Computed values

BLYP gives Co1 In2 in P6₂22 (P = 7.5 GPa) (remark: doubtful: it includes the strain energy of another functional's geometry) an enthalpy with the Fddd phase taken as zero of 7.910 meV per atom.